Compound; Space group; System; Theory; Remark; Result
TiTaWMo; Cmm2; -1.6% biaxial strain in the (010) plane; PW91; -; average DOS within approximately ±0.2 eV of the Fermi level 1.014 states/eV per atom
Na3Cl2Br; I4/mmm; +1% biaxial strain in the (110) plane; PW91; without LO-TO splitting; ω_max(Γ) 183 cm^-1
HfTiN2O; Cm; -; DFT (PBE); doubtful: it includes the strain energy of another functional's geometry; E_f -2.0 eV/atom
HgZnSSe; P3m1; -; LAK; -; atomic volume 25 Å³ per atom